## PuNaRb2Br6 in P2_1/c, monoclinic
r2SCAN+U results
E above hull: 10 meV/atom
density ρ: 4.24 g/cm³